First-principles data

YMn2PN (Cmcm) | r2SCAN | electric field gradient Vzz at Y 5.73 ×10²¹ V/m² | EFG asymmetry (Y) 0.01 | electric field gradient Vzz at Mn -4.33 ×10²¹ V/m² | EFG asymmetry (Mn) 0.01 | abs(CQ) for Mn 34.5 MHz | highest NQR transition frequency for Mn 10.4 MHz
Y2MgP (R-3m) | r2SCAN+rVV10 | electric field gradient Vzz at Y 2.17 ×10²¹ V/m² | EFG asymmetry (Y) 0.00 | electric field gradient Vzz at Mg -1.77 ×10²¹ V/m² | EFG asymmetry (Mg) 0.00 | abs(CQ) for Mg 8.53 MHz | highest NQR transition frequency for Mg 2.56 MHz
Nb2AlSb3 (P-4m2) | r2SCAN | electric field gradient Vzz at Nb -7.14 ×10²¹ V/m² | EFG asymmetry (Nb) 0.97 | abs(CQ) for Nb 55.3 MHz | highest NQR transition frequency for Nb 8.46 MHz | electric field gradient Vzz at Al -3.25 ×10²¹ V/m² | EFG asymmetry (Al) 0.00
TiGe2 (titanium digermanide) (Cmcm) | r2SCAN | electric field gradient Vzz at Ti -0.37 ×10²¹ V/m² | EFG asymmetry (Ti) 0.05 | abs(CQ) for Ti 2.23 MHz | highest NQR transition frequency for Ti 0.477 MHz
beta-ZrSi (Cmcm) | r2SCAN | electric field gradient Vzz at Zr -1.72 ×10²¹ V/m² | EFG asymmetry (Zr) 0.13 | abs(CQ) for Zr 7.32 MHz | highest NQR transition frequency for Zr 2.19 MHz | electric field gradient Vzz at Si -1.74 ×10²¹ V/m² | EFG asymmetry (Si) 0.40
PdTe2O5 (C2/c) | r2SCAN+rVV10 | electric field gradient Vzz at Te -49.8 ×10²¹ V/m² | EFG asymmetry (Te) 0.28
Mn2CrAl (P4/mmm) | r2SCAN | electric field gradient Vzz at Mn -1.41 ×10²¹ V/m² | EFG asymmetry (Mn) 0.00 | abs(CQ) for Mn 11.2 MHz | highest NQR transition frequency for Mn 3.37 MHz | electric field gradient Vzz at Cr -0.88 ×10²¹ V/m² | EFG asymmetry (Cr) 0.00
SmAuAl (Pnma) | r2SCAN | electric field gradient Vzz at Al 1.50 ×10²¹ V/m² | EFG asymmetry (Al) 0.34 | abs(CQ) for Al 5.31 MHz | highest NQR transition frequency for Al 1.56 MHz
LaZn2AlGe (P4/nmm) | r2SCAN | electric field gradient Vzz at La 5.84 ×10²¹ V/m² | EFG asymmetry (La) 0.00 | abs(CQ) for La 29.1 MHz | highest NQR transition frequency for La 6.24 MHz | electric field gradient Vzz at Al -2.15 ×10²¹ V/m² | EFG asymmetry (Al) 0.00
Lu2GeO5 (Pnma) | r2SCAN | electric field gradient Vzz at Ge 6.94 ×10²¹ V/m² | EFG asymmetry (Ge) 0.80 | abs(CQ) for Ge 32.9 MHz | highest NQR transition frequency for Ge 5.19 MHz
LaCo3Ni2 (P6/mmm) | r2SCAN | electric field gradient Vzz at La 1.46 ×10²¹ V/m² | EFG asymmetry (La) 0.00 | abs(CQ) for La 7.26 MHz | highest NQR transition frequency for La 1.56 MHz | electric field gradient Vzz at Co 2.36 ×10²¹ V/m² | EFG asymmetry (Co) 0.54
Y2Pd12As7 (P-3) | r2SCAN | electric field gradient Vzz at Y -0.80 ×10²¹ V/m² | EFG asymmetry (Y) 0.00